Compound; Method; Remark; Nearest-neighbor Al distance at the saddle point of the minimum-barrier hop [Å]; Elevation above the unadsorbed surface's outermost atom at the activated state of the easiest hop [Å]; Adatom spin moment magnitude (Hirshfeld) at the lowest-barrier hopping saddle point [Bohr magnetons]
single Cu adatom on the Al_0.75Ti_0.25 top layer of Al(111); r2SCAN+rVV10; the added element's arrangement is assumed; 2.32; 1.60; 0.00